Simulation summary

compound  space group  case  method  remark  result
In2GeSe  I-42d, #122  bromine dopant on a selenium site  a hydrogen-like model (on r2SCAN's band mass)  a hydrogen-like estimate  defect's donor level by HSE06, below the conduction-band bottom 0.00 eV; defect's deepest level by HSE06, from the nearer band edge 0.00 eV
cadmium beryllium selenide (CdBe2Se3)  Fdd2, #43  hydrogen interstitial  the study of a defect in HSE06 (with r2SCAN's lattice and size correction)  -  defect's donor level by HSE06, below the conduction-band bottom 1.88 eV; defect's acceptor level by HSE06, above the valence-band top 1.46 eV; defect's deepest level by HSE06, from the nearer band edge 1.46 eV; formation energy of interstitial H⁺ at the valence-band top, from H2 gas, by HSE06 0.76 eV
NdAsO4  P21/c  Bi on As's site  the study of a defect in HSE06 (with r2SCAN's lattice and size correction)  4f levels left out  defect's donor level by HSE06, below the conduction-band bottom 5.10 eV; defect's acceptor level by HSE06, above the valence-band top 3.16 eV; defect's deepest level by HSE06, from the nearer band edge 3.14 eV
Cu2HgSnSe3S  Cm  interstitial H  a hydrogen-like model (on r2SCAN's band mass)  a hydrogen-like estimate  defect's donor level by HSE06, below the conduction-band bottom 0.01 eV; defect's deepest level by HSE06, from the nearer band edge 0.01 eV
cubic SrTiO3  Pm-3m  V on Ti's site  the study of a defect in HSE06 (on r2SCAN's structures)  -  defect's donor level by HSE06, below the conduction-band bottom 1.60 eV; defect's acceptor level by HSE06, above the valence-band top 2.51 eV; defect's deepest level by HSE06, from the nearer band edge 1.60 eV
Mg2GeO4  Pnma  Ti on Mg's site  the study of a defect in HSE06 (with r2SCAN's lattice and size correction)  -  defect's donor level by HSE06, below the conduction-band bottom 0.51 eV; defect's acceptor level by HSE06, above the valence-band top 5.02 eV; defect's deepest level by HSE06, from the nearer band edge 2.67 eV
tungsten selenide (WSe2)  P63/mmc, #194  technetium dopant on a tungsten site  the study of a defect in HSE06 (with r2SCAN+rVV10's lattice and size correction)  -  defect's donor level by HSE06, below the conduction-band bottom 0.66 eV; defect's acceptor level by HSE06, above the valence-band top 1.37 eV; defect's deepest level by HSE06, from the nearer band edge 0.66 eV
zinc oxide (ZnO)  -  gallium dopant on a zinc site  a hydrogen-like model (on r2SCAN's band mass)  a hydrogen-like estimate  defect's donor level by HSE06, below the conduction-band bottom 0.03 eV; defect's deepest level by HSE06, from the nearer band edge 0.03 eV
Zr7O11N2  P1, #1  tungsten dopant on a zirconium site  the study of a defect in HSE06 (with r2SCAN's lattice and size correction)  -  defect's donor level by HSE06, below the conduction-band bottom 0.91 eV; defect's acceptor level by HSE06, above the valence-band top 3.67 eV; defect's deepest level by HSE06, from the nearer band edge 1.42 eV
Cd2Si(P2O7)2  C2/c  Te on Cd's site  the study of a defect in HSE06 (with r2SCAN's lattice and size correction)  -  defect's donor level by HSE06, below the conduction-band bottom 3.02 eV; defect's acceptor level by HSE06, above the valence-band top 4.62 eV; defect's deepest level by HSE06, from the nearer band edge 3.02 eV
zircon-type LaVO4  -  oxygen self-interstitial  the study of a defect in HSE06 (in r2SCAN's lattice)  -  defect's donor level by HSE06, below the conduction-band bottom 3.67 eV; defect's acceptor level by HSE06, above the valence-band top 3.57 eV; defect's deepest level by HSE06, from the nearer band edge 1.09 eV
zirconium tin oxide (ZrSnO3)  R-3, #148  scandium dopant on a tin site  the study of a defect in HSE06 (with r2SCAN+rVV10's lattice and size correction)  -  defect's donor level by HSE06, below the conduction-band bottom 0.66 eV; defect's deepest level by HSE06, from the nearer band edge 0.66 eV
AuSO4  Pbca  Cd on Au's site  the study of a defect in HSE06 (with r2SCAN+rVV10's lattice and size correction)  -  defect's donor level by HSE06, below the conduction-band bottom 1.21 eV; defect's acceptor level by HSE06, above the valence-band top 2.33 eV; defect's deepest level by HSE06, from the nearer band edge 1.21 eV
Cd2ZnTe2Se  Cmc21  Ga on Zn's site  a hydrogen-like model (on r2SCAN's band mass)  a hydrogen-like estimate  defect's donor level by HSE06, below the conduction-band bottom 0.01 eV; defect's deepest level by HSE06, from the nearer band edge 0.01 eV
zinc-blende MgSe  -  vanadium dopant on a magnesium site  the study of a defect in HSE06 (with r2SCAN+rVV10's lattice and size correction)  -  defect's donor level by HSE06, below the conduction-band bottom 1.80 eV; defect's deepest level by HSE06, from the nearer band edge 1.80 eV
gallium aluminum selenide (GaAlSe3)  Cc, #9  bromine dopant on a selenium site  the study of a defect in HSE06 (with r2SCAN+rVV10's lattice and size correction)  -  defect's donor level by HSE06, below the conduction-band bottom 0.62 eV; defect's acceptor level by HSE06, above the valence-band top 1.91 eV; defect's deepest level by HSE06, from the nearer band edge 0.62 eV
Cu3Ga3Te4Se2  C2, #5  nickel dopant on a copper site  the study of a defect in HSE06 (with r2SCAN+rVV10's lattice and size correction)  -  defect's donor level by HSE06, below the conduction-band bottom 1.31 eV; defect's deepest level by HSE06, from the nearer band edge 0.09 eV
magnesium zinc oxide (Mg3ZnO4)  Pm-3m, #221  antimony dopant on a zinc site  a hydrogen-like model (on r2SCAN's band mass)  a hydrogen-like estimate  defect's donor level by HSE06, below the conduction-band bottom 0.03 eV
BeZnSi2P4  I-4, #82  chromium dopant on a beryllium site  the study of a defect in HSE06 (with r2SCAN's lattice and size correction)  -  defect's donor level by HSE06, below the conduction-band bottom 1.57 eV; defect's acceptor level by HSE06, above the valence-band top 1.59 eV; defect's deepest level by HSE06, from the nearer band edge 0.39 eV
barium vanadium oxide (Ba3V4O13)  C2/c, #15  praseodymium dopant on a barium site  the study of a defect in HSE06 (with r2SCAN's lattice and size correction)  -  defect's donor level by HSE06, below the conduction-band bottom 1.03 eV; defect's deepest level by HSE06, from the nearer band edge 1.03 eV
Mg6Se5S  C2/m  Mo on Mg's site  the study of a defect in HSE06 (with r2SCAN's lattice and size correction)  -  defect's donor level by HSE06, below the conduction-band bottom 0.18 eV; defect's deepest level by HSE06, from the nearer band edge 0.18 eV
KNaPrNbO5  P4/nmm  interstitial Pr  the study of a defect in HSE06 (on r2SCAN's structures)  4f levels left out  defect's donor level by HSE06, below the conduction-band bottom 0.36 eV; defect's deepest level by HSE06, from the nearer band edge 0.96 eV
Ca2AgTaO6  P21/m  Zn on Ag's site  the study of a defect in HSE06 (with r2SCAN's lattice and size correction)  -  defect's donor level by HSE06, below the conduction-band bottom 0.61 eV; defect's acceptor level by HSE06, above the valence-band top 1.16 eV; defect's deepest level by HSE06, from the nearer band edge 0.68 eV
gamma-TeO2  -  chlorine interstitial  the study of a defect in HSE06 (with r2SCAN's lattice and size correction)  -  defect's donor level by HSE06, below the conduction-band bottom 2.96 eV; defect's acceptor level by HSE06, above the valence-band top 1.27 eV; defect's deepest level by HSE06, from the nearer band edge 1.27 eV